First-principles data

bare W(110) versus amorphous Si3N4 with 4.3 NH2 and 4.3 NH per nm², initial uptake of tetraisopropoxohafnium after the inhibitor acetylacetone (enol) (100 Pa; a layer with a one-molecule gap in each cell wherever it stays), precursor at 10 Pa / transition-state theory on optB88-vdW//r²SCAN+rVV10 (no better than guessing on published processes) (remark: r2SCAN+rVV10 missed its lab check on sticking probabilities; first steps on ideal surfaces, not a film's selectivity; one patch of a glass that a learned potential made; the limits are for a further step that takes 1 s or no time; the slab has a lower form; this approach missed its lab check on selectivity; uptake on W(110) is rough) / lower bound on log10 of the ratio of uptake rates, W(110) to Si3N4, at 150 °C 19.3 / lower bound on log10 of the ratio of uptake rates, W(110) to Si3N4, at 250 °C 13.2 / lower bound on log10 of the ratio of uptake rates, W(110) to Si3N4, at 350 °C 9.1 / upper limit of the log10 uptake-rate ratio W(110)/Si3N4 at 150 °C 24.3 / upper limit of the log10 uptake-rate ratio W(110)/Si3N4 at 250 °C 21.6 / upper limit of the log10 uptake-rate ratio W(110)/Si3N4 at 350 °C 19.6